Task: estimate the HSE06 ΔSCF on r²SCAN+rVV10 geometries result for a C atom (in C8H17CoN2; bonded to 3 H and C; C-C 1.50 Å) of the adsorbed product of the step O-H* + Co(iPr-amd)2 → O-Co(iPr-amd)* + HiPr-amd (iPr-amd = N,N'-diisopropylacetamidinato) on α-cristobalite SiO2(101) with 4.9 single silanols per nm² (coverage 0.61 per nm²) (remark: not checked against measurements; the product may have lower forms).
Answer: ΔEB(C 1s) relative to C bound to 4 H in CH4(g) 0.13 eV